According to r2SCAN, WMoN2 (Imm2) (-0.8% biaxial strain in the (010) plane) has a longest distance from Mo to its first shell of neighbours of 2.197 Å and a strain normal to the (010) plane of 0.504 %. According to rVV10, WMoO₆ (tungsten molybdenum oxide) (Pmc2₁) (-0.5% uniaxial strain along [010]) has a longest distance from Mo to its first shell of neighbours of 2.112 Å and a mean transverse strain of 0.160 %. At the LDA level, WMo₃N₄ (tungsten molybdenum nitride) (Imm2) shows a longest distance from Mo to its first shell of neighbours of 2.182 Å. According to r2SCAN, Ta2WMoP4 (Pmm2) (+1% uniaxial strain along [100]) has a longest distance from Mo to its first shell of neighbours of 2.473 Å and a mean transverse strain of -0.262 %. According to PBE, V2TaMoO8 (Cmmm) (-0.75% uniaxial strain along [100]) has a longest distance from Mo to its first shell of neighbours of 2.029 Å and a mean transverse strain of 0.197 %. According to PBEsol, W₂MoO₉ (tungsten molybdenum oxide) (Cmmm) (-0.8% biaxial strain in the (001) plane) has a longest distance from Mo to its first shell of neighbours of 1.903 Å and a strain normal to the (001) plane of 0.095 %. According to rVV10, MoWTe4 (C2/m) (-0.5% uniaxial strain along [010]) has a longest distance from Mo to its first shell of neighbours of 2.770 Å. According to PBEsol, the W-Mo compound WMo₂ (Fmmm) (+4.5% uniaxial strain along [001]) has a longest distance from Mo to its first shell of neighbours of 2.791 Å and a mean transverse strain of -1.259 %. At the PBE+D3(BJ) level, MoReS4 (Pm) (+2% biaxial strain in the (001) plane) shows a longest distance from Mo to its first shell of neighbours of 2.454 Å and a strain normal to the (001) plane of -1.591 %. At the rev-vdW-DF2 level, WMo3S4Te4 (Pm) (-3% biaxial strain in the (001) plane) shows a longest distance from Mo to its first shell of neighbours of 2.725 Å and a strain normal to the (001) plane of 1.510 %. According to PBE+D3(BJ), NbW2MoSe8 (Pmm2) (-0.75% biaxial strain in the (010) plane) has a longest distance from Mo to its first shell of neighbours of 2.536 Å and a strain normal to the (010) plane of 0.292 %.